* Br + Cd system (two neutral atoms in free space), most stable electronic state found, E = 0 for the dissociated atoms: scalar-relativistic Hartree-Fock (remark: not checked against measurements) interaction energy (1.3 Å apart) 52.34 eV, interaction energy (1.4 Å apart) 34.60 eV, interaction energy (1.5 Å apart) 22.73 eV, interaction energy (1.6 Å apart) 14.66 eV, interaction energy (1.8 Å apart) 5.365 eV, interaction energy (2 Å apart) 1.079 eV
* rhombohedral indium monoselenide, Sn-for-Se substitution, at the 3a Wyckoff position with 3 In nearest neighbours, average distance 2.65 Å: DD-RSH-CAM zero phonon line (hole capture at charge -1) 0.86 eV, relaxation energy (hole capture at charge -1) 0.20 eV, mean phonon energy (hole capture at charge -1) 12 meV, lower bound on the Huang Rhys factor (hole capture at charge -1) 15.8, classical barrier to nonradiative capture (hole capture at charge -1) 0.57 eV, emission peak if radiative (hole capture at charge -1) 0.67 eV